Simulation summary

## CuAu-type InGaAs2
PBE+D3 results
remark: doubtful
Debye temperature from elastic constants: 264.0 K

## CrPd3Co2O6 (C2/m, No. 12), +0.75% biaxial strain in the (001) plane
PBEsol results
total magnetic moment per atom: 0.2 μB/atom

## Si3Ge5 (P-43m)
LDA results
frequency of the lowest Γ-point optical mode (negative values denote imaginary frequencies): 89.09 cm⁻¹

## Co3NiCu3Zn (P-6m2, No. 187), at 6 GPa
r2SCAN results
D(E) averaged from about 0.2 eV below to about 0.2 eV above E_F: 0.641 states/eV per atom
spin polarisation near the Fermi level: -50.14 %
maximum local spin moment: 1.763 μ_B

## Bi3SbTe6, ultrathin sheet, +3.2% biaxial strain in its plane
r2SCAN results
remark: doubtful
hole effective mass m_h* harmonically averaged over directions: 0.674 m0

## CrTi2TaC4 (Cmmm), +2% uniaxial strain along [001], other dimensions held
PBE results
D(E) averaged from about 0.4 eV below to about 0.4 eV above E_F: 0.310 states/eV per atom
maximum local spin moment: 1.600 μ_B
energy difference ΔE with respect to the unstrained lattice: 5.749 meV atom⁻¹
axial stress under uniaxial loading (tensile positive): 9.920 GPa

## Ge5C7 (P3m1, No. 156), at 4 GPa
rVV10 results
ΔV/V: -3.463 %

## AlB3P4 (Pmm2)
rev-vdW-DF2 results
V/N: 17 Å^3/atom